Simulation summary

Q: What does transition-state theory on r2SCAN+rVV10 give for the reaction [C7H18NO2Si]* + Ru(tmm)(CO)3 → [C7H18NO2Si]Ru(tmm)(CO)2* + CO (Ru(tmm)(CO)3 = tricarbonyl(trimethylenemethane)ruthenium) at a full inhibitor layer of (3-aminopropyl)triethoxysilane (bound by APTES + H* → SiC7H18NO2* + C2H6O; 1.4 per nm²) on a-SiO2 slab with 4.1 surface OH per nm² (surface cell area 1.45 nm², p = 10 Pa) (remark: not checked against measurements; an unconfirmed saddle; one patch of a glass that a learned potential made; other bonds change too; the slab has a lower form; with estimated vibrations)?
A: The log10(net TOF / s⁻¹) at 150 °C, without competing reactions is -14.6, the log10(net TOF / s⁻¹) at 250 °C, without competing reactions is -12.1 and the log10(net TOF / s⁻¹) at 350 °C, without competing reactions is -10.4.

Task: estimate the transition-state theory on optB88-vdW//r2SCAN+rVV10 result for the reaction Ru(tmm)(CO)3 → Ru(tmm)(CO)2* + CO* (Ru(tmm)(CO)3 = tricarbonyl(trimethylenemethane)ruthenium) at a full inhibitor layer of N,N-dimethylaniline (bound by PhNMe2 → C8H10N* + ½ H2; 1.9 per nm²), less one molecule per cell, on bare Ru(0001) surface (surface cell area 1.57 nm², p = 10 Pa) (remark: not checked against measurements; with estimated vibrations).
Answer: log10(net TOF / s⁻¹) at 150 °C, without competing reactions 4.2, log10(net TOF / s⁻¹) at 250 °C, without competing reactions 4.2 and log10(net TOF / s⁻¹) at 350 °C, without competing reactions 4.1

Q: What does transition-state theory on optB88-vdW//r2SCAN+rVV10 give for the reaction C5HF6O2* + H2 → Hhfac + H* at a full inhibitor layer of hexafluoroacetylacetone (enol) (bound by Hhfac + NH2* → C5HO2F6* + NH3; 1.7 per nm²) on amorphous Si3N4 film surface with NH2 and NH site densities of 4.3 and 4.3 nm⁻², respectively (surface cell area 1.16 nm², p = 10 Pa) (remark: r2SCAN+rVV10 missed its lab check on layers' densities and losses; its edge-sharing tetrahedra may be unusually reactive; one patch of a glass that a learned potential made; the slab has a lower form)?
A: The log10(net TOF / s⁻¹) at 150 °C, without competing reactions is -21.9, the log10(net TOF / s⁻¹) at 250 °C, without competing reactions is -17.4, the log10(net TOF / s⁻¹) at 350 °C, without competing reactions is -14.3 and the log10(net TOF / s⁻¹) at 450 °C, without competing reactions is -12.1.